First-principles data

Q: What does PBEsol ΔSCF on r²SCAN+rVV10 geometries give for a surface Co atom (bonded to 7 Si, and to C of the adsorbate; 0.3 Å below the adsorbate-free surface's top heavy atom) beside reacted Co(CO)3(NO) (split into C2CoNO3 (on Co and Si) and CO (on Co)) on bare CoSi2(111), ending in a Si-Co-Si trilayer (coverage 0.91 per nm²) (remark: its lab check passed, but had no case like this; its calibration, in a metal, may not carry over; other products may be lower)?
A: The BE(Co 2p3/2) relative to the Fermi edge with single-line experimental calibration is 779.09 eV.

Task: estimate the r²SCAN ΔSCF on r²SCAN+rVV10 geometries result for a surface Co atom (bonded to 9 Co, and to O of the adsorbate; 0.1 Å above the adsorbate-free surface's top heavy atom; one of 6 alike) beside reacted O2 (split into 2 × O (on Co)) on clean Co(0001) surface (coverage 1.19 per nm²) (remark: its calibration, in a metal, may not carry over; other products may be lower; about the mean of a spin-split line).
Answer: BE(Co 2p3/2) relative to the Fermi edge with single-line experimental calibration 778.45 eV